| Formula | Symmetry | Case | Method | Specific surface energy [J/m2] |
|---|---|---|---|---|
| CaBi2O6 | P-31m | (11-20) surface, 8.3 Å film | r2SCAN | 1.1 |